| crystal | space group | system | theory | formation energy with Fermi level in mid gap [eV] |
|---|---|---|---|---|
| Cd2SeS | P-4m2 | S on Se's site, in the growth that favours it most | r2SCAN+rVV10 with HSE06 band edges | -0.04 |
| In4AsP3 | Amm2, #38 | nitrogen at the phosphorus position (N_P), Wyckoff position 4d (0, 0.25, 0.62), growth conditions most favorable for the defect | r2SCAN+rVV10 with HSE06 band edges | 1.56 |